Calculated properties

Crystal  Symmetry  Case  Theory  Nucleus-to-nucleus film thickness excluding hydrogen atoms [Å]  Minimum pair distance r_min (H atoms omitted) [Å]
SnSiGe2  P-3m1  (10-10) surface, 7.1 Å film, hydrogen-capped  r2SCAN  6.038  2.337
germanium (Ge)  #136  (100) surface plane, film thickness: 11.2 Å, termination: H  HSE06  10.10  2.431
α-Sn  Fd-3m  (311) surface, 9.9 Å film, hydrogen-capped  r2SCAN  9.461  2.815
Ge₄Si  #12  (100) surface plane, film thickness: 11.5 Å, termination: H  r2SCAN  10.29  2.350
SiSn  Pmna  (100) surface, 6.3 Å film, hydrogen-capped  r2SCAN  4.460  2.360
GeSi3  I-42d  (110) surface, 3.9 Å film, hydrogen-capped  HSE06  1.940  2.340
Ge₃Sn  #25  (110) surface plane, film thickness: 10.6 Å, termination: H  r2SCAN  9.451  2.432
Ge₃Si₂  #141  (001) surface plane, film thickness: 7.0 Å, termination: H  HSE06  5.563  2.387
GeSi  #69  (001) surface plane, film thickness: 14.6 Å, termination: H  HSE06  13.11  2.358
Ge₂Si₃  #15  (001) surface plane, film thickness: 6.2 Å, termination: H  HSE06  5.626  2.333
Ge₂Sn  #74  (110) surface plane, film thickness: 6.0 Å, termination: H  r2SCAN  5.309  2.432
Ge₃Si₂Sn  #36  (110) surface plane, film thickness: 7.9 Å, termination: H  r2SCAN  6.836  2.378
Ge₂Si₂Sn  #12  (001) surface plane, film thickness: 11.0 Å, termination: H  HSE06  10.44  2.354
SnGe4  I41/a  (100) surface, 9.2 Å film, hydrogen-capped  r2SCAN  8.415  2.425
silicon (Si)  #12  (010) surface plane, film thickness: 7.7 Å, termination: H  HSE06  5.881  2.326
cubic diamond (carbon)  -  (111) surface plane, film thickness: 8.2 Å, termination: H  r2SCAN  6.645  1.534